When the (110) surface of AlNiRuTi (P4mm) (6.5 Å thin film) is calculated with PBE, the nearest-neighbor distance averaged over all atoms is 2.520 Å, the film thickness (nucleus to nucleus) is 4.454 Å and the minimum distance between any two atoms is 2.423 Å. When the (010) surface of monoclinic Ga2S3 (12.6 Å thin film) is calculated with LDA, the nearest-neighbor distance averaged over all atoms is 2.246 Å, the film thickness (nucleus to nucleus) is 12.50 Å and the minimum distance between any two atoms is 2.195 Å. When the (11-20) surface of hexagonal FeTe (P63/mmc) (6.0 Å thin film) is calculated with PBEsol, the nearest-neighbor distance averaged over all atoms is 2.509 Å, the film thickness (nucleus to nucleus) is 4.149 Å and the minimum distance between any two atoms is 2.482 Å. When the (11-20) surface of B2NP (R3m) (5.8 Å film) is calculated with r2SCAN, the nearest-neighbor distance averaged over all atoms is 1.573 Å, the film thickness (nucleus to nucleus) is 5.440 Å and the minimum distance between any two atoms is 1.433 Å.